compound	symmetry	system	functional	remark	result
1T-hafnium diselenide	P-3m1	+1.6% uniaxial strain along [1-100]	r²SCAN+rVV10	-	strain energy E_s 2.309 meV atom⁻¹; σ_uniaxial (tensile > 0) 1.884 GPa
Ti4Ru3Ag	Pmmm	-	r2SCAN	-	DOS near E_F (about ±0.2 eV) 0.663 states/eV per atom
TaOs2In	Fm-3m	-	HSE06	doubtful	theoretical E_gap 0.26 eV
Co6Zn3Si2Ge	Cmmm	-	r2SCAN	-	V/N 11.0 Å^3/atom
LaCu4In	F-43m	-	MS-PBEl	doubtful: it includes the strain energy of another functional's geometry	heat of formation -0.23 eV atom⁻¹
Y3InS6	R3	-	PBEsol	-	heat of formation -1.71 eV atom⁻¹
Ta2Nb2Pt	Cm	-	HSE12s	-	theoretical E_gap 0.00 eV
Sc2InN3	P-3m1	-0.5% uniaxial strain along [0001]	PBEsol	-	V/N 11.6 Å^3/atom